Computed values

Boltzmann equation in r2SCAN predicts that perovskite HoScO3 has a share of the lattice thermal conductivity that is tunnelling between modes at 300 K by the Boltzmann equation in r2SCAN of 17.25 %, a ratio of the best direction's lattice thermal conductivity to the worst's at 300 K by the Boltzmann equation in r2SCAN of 1.03, a lattice thermal conductivity in r2SCAN at 300 K in the worst direction of 2.85 W/(m K), a mean width of the phonons, as a share of their frequency, at 300 K by the Boltzmann equation in r2SCAN of 4.23 % and a mean lattice thermal conductivity at 300 K by the Boltzmann equation in r2SCAN of 2.88 W/(m K). Boltzmann equation in r2SCAN gives Cu2HgGeSeS3 in Cm a share of the lattice thermal conductivity that is tunnelling between modes at 300 K by the Boltzmann equation in r2SCAN of 7.05 %, a ratio of the best direction's lattice thermal conductivity to the worst's at 300 K by the Boltzmann equation in r2SCAN of 1.71, a lattice thermal conductivity in its worst direction at 300 K by the Boltzmann equation in r2SCAN of 1.05 W/(m K), a mean width of the phonons, as a share of their frequency, in r2SCAN at 300 K of 3.7 % and a mean lattice thermal conductivity in r2SCAN at 300 K of 1.49 W/(m K). Boltzmann equation in r2SCAN predicts that GaAs has a share of the lattice thermal conductivity that is tunnelling between modes at 300 K by the Boltzmann equation in r2SCAN of 0.00 %, a ratio of the best direction's lattice thermal conductivity to the worst's at 300 K by the Boltzmann equation in r2SCAN of 1.00, a lattice thermal conductivity in its worst direction at 300 K by the Boltzmann equation in r2SCAN of 44.27 W/(m K), a mean width of the phonons, as a share of their frequency, at 300 K by the Boltzmann equation in r2SCAN of 0.50 %, a mean lattice thermal conductivity at 300 K by the Boltzmann equation in r2SCAN of 44.27 W/(m K) and a mean lattice thermal conductivity in r2SCAN at 300 K in grains of 50 nm of 12.4 W/(m K). As measured, it has a thermal conductivity of 46 W/(m K) (typical value). Boltzmann equation in r2SCAN predicts that Ga3AlN4 in Pm, no. 6 has a share of the lattice thermal conductivity that is tunnelling between modes at 300 K by the Boltzmann equation in r2SCAN of 0.00 %, a ratio of the best direction's lattice thermal conductivity to the worst's at 300 K by the Boltzmann equation in r2SCAN of 1.30, a lattice thermal conductivity in its worst direction at 300 K by the Boltzmann equation in r2SCAN of 126.26 W/(m K), a mean width of the phonons, as a share of their frequency, at 300 K by the Boltzmann equation in r2SCAN of 0.30 %, a mean lattice thermal conductivity at 300 K by the Boltzmann equation in r2SCAN of 141.04 W/(m K) and a mean lattice thermal conductivity in r2SCAN at 300 K in grains of 20 nm of 13.1 W/(m K). Boltzmann equation in r2SCAN+rVV10 predicts that InS in P63/mmc has a share of the lattice thermal conductivity that is tunnelling between modes at 300 K by the Boltzmann equation in r2SCAN of 0.35 %, a ratio of the best direction's lattice thermal conductivity to the worst's at 300 K by the Boltzmann equation in r2SCAN of 7.11, a lattice thermal conductivity in its worst direction at 300 K by the Boltzmann equation in r2SCAN of 2.20 W/(m K), a mean width of the phonons, as a share of their frequency, at 300 K by the Boltzmann equation in r2SCAN of 0.68 % and a mean lattice thermal conductivity at 300 K by the Boltzmann equation in r2SCAN of 11.16 W/(m K). Boltzmann equation in r2SCAN predicts that Mg2InAsN4 in Pmn21, no. 31 has a share of the lattice thermal conductivity that is tunnelling between modes at 300 K by the Boltzmann equation in r2SCAN of 0.42 %, a ratio of the best direction's lattice thermal conductivity to the worst's at 300 K by the Boltzmann equation in r2SCAN of 1.31, a lattice thermal conductivity in r2SCAN at 300 K in the worst direction of 30.0 W/(m K), a mean width of the phonons, as a share of their frequency, at 300 K by the Boltzmann equation in r2SCAN of 0.55 % and a mean lattice thermal conductivity at 300 K by the Boltzmann equation in r2SCAN of 36.19 W/(m K). Boltzmann equation in r2SCAN+rVV10 predicts that Mg2Ga2Te2S3 in P-3m1, no. 164 has a share of the lattice thermal conductivity that is tunnelling between modes at 300 K by the Boltzmann equation in r2SCAN of 4.59 %, a ratio of the best direction's lattice thermal conductivity to the worst's at 300 K by the Boltzmann equation in r2SCAN of 6.74, a lattice thermal conductivity in its worst direction at 300 K by the Boltzmann equation in r2SCAN of 0.78 W/(m K), a mean width of the phonons, as a share of their frequency, at 300 K by the Boltzmann equation in r2SCAN of 3.47 % and a mean lattice thermal conductivity at 300 K by the Boltzmann equation in r2SCAN of 3.75 W/(m K). Boltzmann equation in r2SCAN predicts that FeSi2 in Cmce has a share of the lattice thermal conductivity that is tunnelling between modes at 300 K by the Boltzmann equation in r2SCAN of 2.73 %, a ratio of the best direction's lattice thermal conductivity to the worst's at 300 K by the Boltzmann equation in r2SCAN of 1.02, a lattice thermal conductivity in its worst direction at 300 K by the Boltzmann equation in r2SCAN of 26.59 W/(m K), a mean width of the phonons, as a share of their frequency, at 300 K by the Boltzmann equation in r2SCAN of 0.32 % and a mean lattice thermal conductivity at 300 K by the Boltzmann equation in r2SCAN of 26.91 W/(m K). Experimentally, it has a thermal conductivity of 12.2 W/(m K) (polycrystal, 293 K).